First-principles data

Task: estimate the r2SCAN+rVV10 result for the reaction O-H* + SiMe4 → O-SiMe3* + CH4 (first ligand exchange) on hydroxylated α-Al₂O₃(0001) surface with 15.3 nm⁻² of bridging OH (1.37 nm² cell).
Answer: newly formed Si–O bond distance in the final state 1.71 Å

Task: estimate the r2SCAN meta-GGA result for an H atom (of a hydroxyl; nearest O at 1.021 and 1.60 Å; its O has Ga at 2.05 Å (which has 5 O), In at 2.25 Å (3 O), In at 2.28 Å (6 O)) at interstitial H (charge -1; as a hydroxyl; nearest metals Ga at 2.3 Å, Ga at 2.5 Å, In at 2.6 Å, In at 3.1 Å and In at 3.2 Å) in amorphous multicomponent oxide with In, Ga and Zn cations in a mole ratio of 3:2:1 (remark: such values missed their lab check, which had only other elements; a learned potential made the glass; metals trap two of the electrons, and in HSE06 such forms are almost never as stable as charge +1; includes a lasting rearrangement of the glass).
Answer: ²H C_Q 0.158 MHz and quadrupolar asymmetry 0.09

Task: estimate the DD-RSH-CAM result for rhenium on the gallium site (ReGa) in ordered Ga₀.₁₂₅Al₀.₈₇₅N (space group Cm, #8) (an ordered alloy).
Answer: nearest-neighbour Re–N distance, charge state +1 1.92 Å, off-centre displacement of the Re atom at charge +1 0.25 Å, nearest-neighbour Re–N distance, charge state 0 1.99 Å, off-centre displacement of the Re atom at charge 0 0.38 Å, nearest-neighbour Re–N distance, charge state -1 2.10 Å and off-centre displacement of the Re atom at charge -1 0.12 Å

Q: What does HSE06 on r2SCAN geometries give for a Zn atom (neighbours O at 1.92, 1.92 and 1.96 Å; nearest metal Ga at 2.66 Å; 2.22 Å from the defect) at an O vacancy holding one H (charge 0; as H on metal; the missing O was bonded to 2 In and 2 Zn; nearest metals In at 2.0 Å, Zn at 2.2 Å, Zn at 2.2 Å, In at 2.2 Å and Ga at 2.7 Å) in InGaZnO₄ in a low-density amorphous state at 5.24 g/cm³ (remark: not checked against measurements; a learned potential made the glass; it may ionize in a larger cell; the isotropic part lacks core polarization; this form is never the stable one in HSE06)?
A: The ⁶⁷Zn isotropic hyperfine parameter A_iso is 167 MHz, the principal ⁶⁷Zn HFCC (smallest in magnitude) is 152 MHz, the zinc-67 principal hyperfine parameter A of intermediate magnitude is 164 MHz and the principal value of A(⁶⁷Zn) with the largest magnitude is 185 MHz.

Task: estimate the r2SCAN+rVV10 result for ZrO₂:S in the polar Pca21 orthorhombic phase, 1.56% anion-site substitution (stress-free, Zr32O63S cell, single domain, axis 1 the long one and 3 along the polarization as counted from fluorite) (remark: not checked against measurements).
Answer: e33 piezoelectric coefficient -1.71 C/m², e31 piezoelectric coefficient -1.64 C/m², e32 piezoelectric coefficient -1.92 C/m², e15 piezoelectric coefficient -0.26 C/m² and e24 piezoelectric coefficient 0.74 C/m²

Q: What does PBEsol on r2SCAN geometries give for vacancy-mediated migration of scandium in molybdenum phosphide (MoP) (space group P-6m2, #187) (on Mo's site, paired with a vacancy of Mo, rich limits set by the pure elements or spontaneous vacancies, ignoring other compounds) (remark: the same calculation in r2SCAN missed its lab check; a structure wasn't relaxed in its final electronic state; diffusion in real samples may be far faster)?
A: The Mo-rich activation energy for diffusion via equilibrium vacancies is 6.46 eV and the P-rich activation energy for diffusion via equilibrium vacancies is 4.93 eV.

Task: estimate the PBEsol ΔSCF on r2SCAN+rVV10 geometries result for a C atom (bonded to 2 F and 2 C; one of 4 alike) of intact adsorbed octafluorocyclobutane on clean m-ZrO₂(-111) (coverage 0.75 per nm²) (remark: its lab check passed, but had no case like this).
Answer: C 1s BE (vs. E_vac of the adsorbate-free surface, one-point calibration to experiment) 296.52 eV

Task: estimate the r2SCAN molecular dynamics result for one impact of a neutral 15 eV Ar atom on bare (100) face of Si₀.₅Ge₀.₅ reconstructed into a p(2×2) pattern of tilted dimers (incident along the normal, on a line that passes 0.80 Å from Ge at the top and 1.81 Å from Ge 1.5 Å below the top, slab at 0 K) (remark: not checked against measurements; one trajectory, not a mean).
Answer: number of bonds of the slab remaining broken among retained atoms, after relaxation 0.00

Q: What does r2SCAN+rVV10 give for the etch step (*Si)2(*SiI)SiI + HF(g) → (*Si)2(*SiI)SiF + HI(g) (HF replacing I) on I/Si(100)-(2×1) with I-Si-Si-I dimers (1.18 nm² cell) (remark: includes the strain of a crowded layer)?
A: The Si-F distance at the transition state (a bond that the reaction forms) is 1.87 Å, the I-H distance at the transition state (a bond that the reaction forms) is 1.86 Å, the fluorine–hydrogen separation in the transition state for the bond that breaks is 1.18 Å, the silicon–iodine separation in the transition state for the bond that breaks is 2.90 Å and the ν_imag(TS) (lower bound) is 621 1/cm.

Task: estimate the rev-vdW-DF2//r2SCAN+rVV10 result for SiH3(NMe2) adsorbed on AlN(10-10), with one F on each top Al and one H on each top N (coverage 1.08 per nm², intact) (remark: not checked against measurements).
Answer: E_ads (negative for stable adsorption) -0.46 eV

Task: estimate the ωB97X-D3(BJ) result for the transition state for conversion of Ga(CH₃O)₂(CH₃) and CH₃OH into Ga(CH₃O)₃ and CH₄ by homogeneous vapor-phase protonolysis (singlet path).
Answer: imaginary-mode wavenumber (magnitude) 1428 1/cm, Ga–H bond length (additional bond between the reactants) 1.85 Å, Mayer bond order (MBO) of the additional Ga–H bond linking the reactants 0.14 and Hirshfeld charge of the first reactant fragment 0.01 e

Task: estimate the r2SCAN meta-GGA result for In₂O₃:Ce (Ia-3, 6.25% of In sites, [Ce] = 1.9×10²¹ cm⁻³) (periodic array of neutral dopants, site beside 6 O, at the undoped r2SCAN lattice, site symmetry 2, no spin-orbit coupling) (remark: the same calculation in HSE06 missed its lab check; another form is close in energy, and other methods may prefer it; dopant states pin the Fermi level, so the carrier count is an estimate).
Answer: theoretical energy gap change due to doping, between the band edges of host character 0.289 eV

Q: What does RPBE give for an ordered alloy with As on 1 of 16 W sites in W (space group Im-3m) (neutral W15As cell of symmetry Pm-3m, in tension along [100], other stresses relaxed) (remark: not checked against measurements; earlier instabilities weren't tested)?
A: The ideal tensile strength σ_ideal at the first Cauchy stress maximum is 21.7 GPa, the critical engineering strain ε_c at peak tensile stress is 13.6 % and the change in ideal tensile strength relative to the pure host is -20.9 %.

Q: What does r2SCAN ΔSCF give for carbon on the oxygen site next to a lithium interstitial defect (C_O–Liᵢ) in β-gallium oxide (charge -1, on the O site with 4 Ga at 1.87 to 2.07 Å, atom: C with 4 Ga at 1.89 to 1.98 Å and 1 Li at 2.21 Å, part of the defect) (remark: such values missed their lab check; less sure, as charge may have moved towards the hole)?
A: The C 1s core-level shift with respect to the carbon interstitial in the +4 charge state is -11.37 eV and the final-state component of the C 1s CLS (vs. C_i with q = +4) is -1.26 eV.

Q: What does RPBE on rescaled r2SCAN geometries give for a helium interstitial defect (Heᵢ) in dinickel silicide (Ni₂Si) (space group Pnma, #62) (most stable site, He next to 2 Ni, host Ni displaced off the lattice sites, He taken from He gas) (remark: not checked against measurements)?
A: The solution energy E_sol excluding zero-point energy is 4.59 eV and the solution energy including r2SCAN zero-point energy is 4.72 eV.

Q: What does transition-state theory on r2SCAN+rVV10 give for the reaction Si-O + H2 → Si-H + H-O of one molecule with one Si-O bond in glassy La₂Si₂O₇ (at one 1.61 Å bond picked as typical, with the attacked Si bonded to 4 O, and the leaving O to 1 Si and 2 La at angles of 100° and 143° to the bond) (remark: not checked against measurements; a learned potential made the glass; the search is unsure in glasses with a metal; the attacked bond doesn't fully break; no tunnelling or back reaction)?
A: The log10 of the number of reactions per bond per second at 400 °C when equilibrated with the gas at 1 bar is -12.2 and the log10 of the number of reactions per bond per second at 900 °C when equilibrated with the gas at 1 bar is -4.3.

Q: What does r2SCAN molecular dynamics give for the recoil ejection of F from the surface of aminated monoclinic HfO2(001), with 3.8 bridging NH2 and 3.8 bridging OH per nm², then modified (added HF: 0.9 per nm²) (kick along the outward normal to the F atom, which has 2 F-Hf bonds to the surface and lies 1.60 Å below the highest atom, 1.06 nm² cell at 0 K, one trajectory after a recoil of 10.18 eV) (remark: the fragment may still share charge with the slab where its flight was stopped)?
A: The magnetic moment from the spin density inside the F's atomic spheres at a simulation time of 42.93 fs is 0.00 μB, the magnetic moment from the spin density inside the F's atomic spheres at a simulation time of 49.37 fs is 0.00 μB, the magnetic moment from the spin density inside the F's atomic spheres at a simulation time of 57.42 fs is 0.00 μB, the magnetic moment from the spin density inside the F's atomic spheres at a simulation time of 65.81 fs is 0.00 μB and the magnetic moment from the spin density inside the F's atomic spheres at a simulation time of 74.47 fs is 0.18 μB.

Task: estimate the harmonic transition-state theory on rev-vdW-DF2 result for Al(CH₃)₂Cl₂* dissociation to Al(CH₃)Cl₂* + CH₃* on NiAl(100)-Al (remark: this method missed its lab check on barriers; the barrier may be too low, as DFT didn't follow the whole path).
Answer: log10 k_fwd (s⁻¹) at 200 °C 9.4, log10 k_fwd (s⁻¹) at 300 °C 9.5, log10 k_fwd (s⁻¹) at 400 °C 9.6 and log10 of the reverse rate coefficient in s⁻¹ per surface site at 300 °C, for unit coverages of the reacting species 0.8

Task: estimate the r2SCAN+rVV10 result for an adsorbed W monomer on compressively strained Au(111) (1.5%, biaxial) (remark: this method missed its lab check on metal adatoms; the adatom is metastable, as it's lower once it enters or rearranges the surface).
Answer: adatom adsorption energy, E_ads = E(slab+atom) − E(slab) − E(atom) -3.025 eV

Task: estimate the G0W0@ωB97X-D3(BJ)//ωB97X-D3(BJ) result for gaseous TaF5(thf) (name: pentafluoro(tetrahydrofuran)tantalum) (remark: not checked against measurements).
Answer: vertical ionization energy from occupied level 19 (counted from the HOMO, degenerate levels as one) 21.1 eV, vertical ionization energy from occupied level 20 (counted from the HOMO, degenerate levels as one) 25.2 eV, vertical ionization energy from occupied level 21 (counted from the HOMO, degenerate levels as one) 26.3 eV, vertical ionization energy from occupied level 22 (counted from the HOMO, degenerate levels as one) 33.6 eV, vertical ionization energy from occupied level 23 (counted from the HOMO, degenerate levels as one) 35.4 eV and vertical ionization energy from occupied level 24 (counted from the HOMO, degenerate levels as one) 36.3 eV

Task: estimate the HISS result for oxygen interstitial close to the amorphous HfO₂/amorphous In₂O₃ interface (2.4 Å into the amorphous HfO2 from interface 1, bonded to 1 Hf + 2 O at charge +2, bonded to 2 Hf + 2 In at charge -2, Fermi level at the VBM of amorphous In2O3, against O2 molecules) (remark: one site in one model; the defect moves or rebonds away from this site; not checked against measurements).
Answer: defect formation energy in charge state +1 -0.82 eV, defect formation energy in charge state 0 0.27 eV, defect formation energy in charge state -1 2.91 eV and defect formation energy in charge state -2 4.25 eV

Task: estimate the optB88-vdW//rev-vdW-DF2 result for the reaction SiH3Cl* → SiH2Cl* + H* on Si-terminated TaSi2(10-12) precovered with 7.9 CH3O per nm² (1.53 nm² cell) (remark: the same calculation in rev-vdW-DF2 missed its lab check on clean surfaces' barriers; the layer has a lower arrangement that the search missed; the saddle has no imaginary mode on a rigid slab; the surface itself rearranges; the search may have missed a lower arrangement of the layer; may include a further rebuilding of the surface; any barrier to entering the layer is left out; the saddle is mainly another motion than the bond's breaking).
Answer: transition-state energy referenced to the vapour-phase reactant -0.10 eV

Q: What does PBEsol ΔSCF on r2SCAN geometries give for tellurium on the arsenic site next to a hydrogen interstitial defect (Te_As–Hᵢ) in zinc-blende gallium arsenide (space group F-43m, #216) (charge 0, atom: Ga with 1 H at 1.62 Å and 3 As at 2.43 Å, 1.6 Å from the defect) (remark: such values missed their lab check, which had only other elements; one k-point can split like atoms by about 0.3 eV)?
A: The ΔE_B(Ga 2p) relative to the perfect crystal is -0.43 eV.

Task: estimate the HSE06 on r2SCAN geometries result for an O atom (bonded to 1 Ga and 2 Zn; to 1 Ga and 3 Zn without the defect; 2.80 Å from the defect) at interstitial H (charge +1; as a hydroxyl; nearest metals Zn at 2.4 Å, Zn at 2.5 Å, Ga at 2.6 Å, Zn at 2.7 Å and Ga at 3.4 Å) in amorphous Ga-Zn mixed oxide with a molar Ga-to-Zn ratio of 1:2 (remark: such values missed their lab check; a learned potential made the glass; includes a lasting rearrangement of the glass).
Answer: ¹⁷O quadrupole coupling constant (C_Q) -3.68 MHz

Task: estimate the r2SCAN+rVV10 result for the reaction HI(g) → I(surface) + 1/2 H2(g) on I adsorbed on clean Ir(100), coverage 6.8 nm⁻² (1.18 nm² cell) (remark: this method missed its lab check).
Answer: average reaction energy from zero to this coverage -2.09 eV

Task: estimate the ωB97M-V//r2SCAN+rVV10 result for the reaction AsH2C(CH3)3(g) → AsHC(CH3)3* + H* (dissociative adsorption; AsHC(CH3)3 goes to the Ga atom and H to the Sb atom) at two bonded surface atoms (bare Ga and bare Sb) on clean GaSb(110) surface (1.58 nm² cell) (remark: r2SCAN+rVV10 missed its lab check on barriers).
Answer: transition-state energy relative to the adsorbed state 1.60 eV, apparent activation energy (TS relative to the separated reactants) 0.56 eV and ΔE‡_rev 1.29 eV

Q: What does HSE06 hybrid DFT give for hafnium on the silicon site next to a sodium interstitial defect (Hf_Si–Naᵢ) in low quartz (silica) (in its lowest form at each charge) (remark: not checked against measurements)?
A: The E_f(strained) − E_f(unstrained) for q = +1 at E_F = E_VBM, hydrostatic ΔV/V_0 = -1.5% is 117 meV, the E_f(strained) − E_f(unstrained) for q = +1 at E_F = E_VBM, hydrostatic ΔV/V_0 = +1.5% is -107 meV, the formation enthalpy change of the defect in charge state +1 with -2% equibiaxial strain in the (001) plane, Fermi energy at the valence-band edge is 317 meV, the formation enthalpy change of the defect in charge state +1 with +2% equibiaxial strain in the (001) plane, Fermi energy at the valence-band edge is -262 meV, the ΔE_form (-1% strain, uniaxial stress ∥ [100], q = +1, E_F at VBM, most stable orientation) is 3 meV and the ΔE_form (+1% strain, uniaxial stress ∥ [100], q = +1, E_F at VBM, most stable orientation) is -94 meV.

Q: What does HSE06 hybrid DFT give for a silicon interstitial defect (Siᵢ) in cubic lanthanum oxide (with the pure elements as reservoirs) (remark: a lower state may be missing; not checked against measurements)?
A: The defect formation energy at mid-gap is -2.24 eV, the most stable charge state with the Fermi level at midgap is 4 e and the defect formation energy of the +4 charge state for E_F at the valence band edge is -12.13 eV.

Q: What does DD-r2SCAN give for a tin-vacancy complex (SnC–VC) in carbon (C) (space group Fd-3m, #227) (net spin 2 μB at charge 0 and 1 μB at charge -1) (remark: such values missed their lab check)?
A: The lattice relaxation energy in charge state 0, starting from the relaxed structure of charge state -1 is 0.04 eV, the HR factor, q = 0, starting at the q = -1 geometry is 0.42, the effective phonon energy ħΩ in charge state 0, along the 0/-1 configuration coordinate is 103 meV, the lattice relaxation energy in charge state -1, starting from the relaxed structure of charge state 0 is 0.04 eV, the HR factor, q = -1, starting at the q = 0 geometry is 0.42 and the effective phonon energy ħΩ in charge state -1, along the 0/-1 configuration coordinate is 104 meV.

Q: What does HSE06 on r2SCAN geometries give for an O atom (bonded to 1 In, 1 Ga and 2 Zn at 1.88 to 2.35 Å) in amorphous multicomponent oxide with In, Ga and Zn cations in a mole ratio of 3:1:1 (defect-free, quenched sample 7) (remark: such values missed their lab check; a learned potential made the glass)?
A: The ¹⁷O quadrupole coupling constant (C_Q) is -2.93 MHz.

Q: What does r2SCAN+rVV10 give for the band of the skeletal bend at CH bonded to two C and three Mo (the 5th highest in wavenumber of 5 such; one mode per cell) at the reacting site after the step Pt(MeCp)Me3 → Pt(MeCp)Me2* + Me* on bare molybdenum (110) substrate (1.1 nm² cell) (remark: not checked against measurements; other bonds also changed, which the equation doesn't show; the product may have lower forms)?
A: The IR band intensity per simulation cell (electric field along the surface normal) is 0.0 km/mol.

Q: What does PW6B95-D3(BJ)//ωB97X-D3(BJ) give for the gas-phase reaction Zn(C₂H₅)(NH₂) + NH₃ → Zn(NH₂)₂ + C₂H₆?
A: The Δ_rH(298 K) is -41.3 kJ/mol.